Calculated properties

| Compound | Symmetry | Case | Method | Remark | Electron affinity [eV] |
|---|---|---|---|---|---|
| (0 1 0)-oriented YAsP4 surface | P2_1/m, no. 11 | terminated by half a layer of YAs, with P beneath, from the bulk band edges | DFT (r2SCAN) | - | 4.62 |
| (10-14)-oriented GeSbTe3 surface | R-3, no. 148 | Te-terminated, with Ge beneath, from the bulk band edges | r2SCAN+rVV10 | - | 4.67 |
| (1 0 0)-oriented K2NaTlF6 surface | Fm-3m, no. 225 | terminated by half a layer of K2F2, with NaTlF4 beneath, from the bulk band edges | hybrid DFT (HSE06) | - | 2.54 |
| (1 0 1)-oriented ZnAlCrS4 surface | Imma, no. 74 | terminated by half a layer of Al, with Zn beneath, from the bulk band edges | hybrid DFT (HSE06) | - | 3.07 |
| KNiPO4·H2O | Pmn21 | (110) surface, ending in H over O and O, from the bulk band edges | hybrid DFT (HSE06) | - | 0.80 |
| (0 1 -1)-oriented ordered CuIn0.5Al0.5Se1.5S0.5 surface | P1, no. 1 | Se-terminated, with In beneath, from the bulk band edges | hybrid DFT (HSE06) | - | 4.26 |
| (1 0 1)-oriented tetragonal spinel copper chromite surface | - | terminated by half a layer of Cr, with Cu beneath, from the bulk band edges | DFT (r2SCAN) | - | 3.81 |
| (1 0 0)-oriented HgCd2S3 surface | Cmc2_1, no. 36 | CdS-terminated, with CdS beneath, from the bulk band edges | r2SCAN+rVV10 | - | 5.17 |
| K2Ni(H2P2O7)2·2H2O | P-1 | (001) surface, ending in O over H, O and HO, from the bulk band edges | r2SCAN+U | - | 2.44 |
| (1 1 0)-oriented ordered PbZr0.5Ti0.5O3 surface | I4mm, no. 107 | Pb2O2-terminated, with ZrTiO4 beneath, from the bulk band edges | DFT (r2SCAN) | - | 2.44 |
| (10-10)-oriented ordered Mg0.5Cd0.5Te surface | P3m1, no. 156 | CdTe-terminated, with MgTe beneath, from the bulk band edges | r2SCAN+rVV10 | - | 4.02 |
| (0 1 -1)-oriented iron pyroborate surface | P-1, no. 2 | O-terminated, with Fe beneath, from the bulk band edges | r2SCAN+U | - | 2.29 |
| (1 0 -1)-oriented triclinic magnesium pyroborate surface | - | O-terminated, with Mg beneath, from the bulk band edges | hybrid DFT (HSE06) | - | 0.30 |
| (0 1 0)-oriented BaP8 surface | P-1, no. 2 | P-terminated, with BaP2 beneath, from the bulk band edges | DFT (r2SCAN) | - | 3.50 |
| (01-12)-oriented MgMn(CO3)2 surface | R-3, no. 148 | terminated by half a layer of C2O2, with 2 O beneath, from the bulk band edges | hybrid DFT (HSE06) | - | 2.30 |
| KH2PO2 | C2/c | (110) surface, ending in H over HPO, from the bulk band edges | DFT (r2SCAN) | - | 0.74 |
| IrGa3 | P42/mnm | (100) surface, ending in 2 Ga over Ir, from the bulk band edges | hybrid DFT (HSE06) | - | 4.05 |
| (1 0 0)-oriented Sr2ZnHfS5 surface | Cmc2_1, no. 36 | Sr2ZnHfS5-terminated, with Sr2ZnHfS5 beneath, from the bulk band edges | hybrid DFT (HSE06) | - | 3.70 |
| (1 2 1)-oriented Ba3SiO surface | Imma, no. 74 | terminated by 2 Ba, with Ba beneath, from the bulk band edges | hybrid DFT (HSE06) | The ionisation energy lies outside the usual range, so it may be wrong | 1.19 |
| (1 0 1)-oriented ZnAl2GeN4 surface | I-42m, no. 121 | terminated by half a layer of Zn, with N beneath, from the bulk band edges | DFT (r2SCAN) | - | 2.72 |
| (1 0 3)-oriented Sr3Cu2Sc2O5S2 surface | I4/mmm, no. 139 | terminated by ScO (out of CuScO2), with O beneath, from the bulk band edges | DFT (r2SCAN) | - | 1.18 |
| (1 0 1)-oriented BaCrF4 surface | I4/mcm, no. 140 | terminated by half a layer of Cr, with F beneath, from the bulk band edges | hybrid DFT (HSE06) | - | 1.18 |
| (0 0 1)-oriented BiCuO3 surface | Pnma, no. 62 | terminated by half a layer of Bi2Cu2, with O, 2 O, 2 O, O, Bi2Cu2 and O beneath, from the bulk band edges | DFT (r2SCAN) | - | 5.27 |
| (1 0 1)-oriented AgCuIn2S4 surface | I-4, no. 82 | S-terminated, with In beneath, from the bulk band edges | DFT (r2SCAN) | - | 5.09 |
| CuAu2F8 | P21/c | (001) surface, ending in half a plane of Au2F6 over F, from the bulk band edges | hybrid DFT (HSE06) | - | 6.10 |
| (1 0 0)-oriented α-triphosphorus pentanitride surface | C2/c, no. 15 | PN2-terminated, with PN, PN2 and N beneath, from the bulk band edges | hybrid DFT (HSE06) | - | 2.30 |
| calcium metaborate(II) | - | (1 1 0) surface, Ca-terminated, with O beneath, from the bulk band edges | DFT (r2SCAN) | - | -1.86 |
| (0 0 1)-oriented RbC2N7O6 surface | P-1, no. 2 | O-terminated, with N beneath, from the bulk band edges | hybrid DFT (HSE06) | - | 4.52 |
| (1 0 3)-oriented Ba2CaO2F2 surface | I4/mmm, no. 139 | terminated by half a layer of O, with F beneath, from the bulk band edges | hybrid DFT (HSE06) | - | 0.32 |
| (1 0 0)-oriented tantalum(V) nitride surface | Cmcm, no. 63 | Ta3N5-terminated, with Ta3N5 beneath, from the bulk band edges | DFT (r2SCAN) | - | 4.03 |
| (10-11)-oriented BaZnMnF6 surface | P312, no. 149 | F-terminated, with F and Zn beneath, from the bulk band edges | r2SCAN+U | - | 2.44 |
| (10-11)-oriented Cu3VTe3S surface | R3m, no. 160 | terminated by half a layer of Cu, with 2 Te beneath, from the bulk band edges | DFT (r2SCAN) | - | 3.55 |